First-principles data

Within scalar-relativistic MP2, the F–I pair (neutral atoms, isolated) (lowest-energy electronic solution found, vs. two non-interacting atoms) (remark: not checked against measurements) is found to have an interaction potential at an internuclear distance of 0.5 Å of 937.0 eV, an interaction potential at an internuclear distance of 0.6 Å of 533.7 eV, an interaction potential at an internuclear distance of 0.7 Å of 325.0 eV, an interaction potential at an internuclear distance of 0.8 Å of 203.8 eV, an interaction potential at an internuclear distance of 0.9 Å of 125.5 eV and an interaction potential at an internuclear distance of 1 Å of 74.78 eV.